Simulation summary

r2SCAN (VASP, relaxed, force limit: 0.015, k points: 4, spin orbit: False) predicts that the Sb_Si defect coordinated to 1 Ge and 3 Si at site 1 in plane 4 of Si0.5Ge0.5/a-Ti0.33(Si,Ge)0.67 junction sample 4 has a segregation energy from the bulk of -0.281 eV, a shift of the electron barrier of -0.590 eV and a volume added by the dopant of 8.44 Å³.
r2SCAN (VASP, relaxed) predicts that silicon contacted by amorphous Ti0.50Si0.50 (sample 5) with B in place of Si at site 2 of plane 5 (4 neighboring Si atoms) has a segregation energy from the bulk of -0.49 eV, a shift of the electron barrier of 0.839 eV and a volume added by the dopant of -10.8 Å³.